DFT results

Crystal	Space group	System	Method	Mean Fermi velocity v_F [×10⁵ m/s]
orthorhombic B2CaRh2	Fddd	r²SCAN geometry, a < b < c setting	r2SCAN + SOC	4.65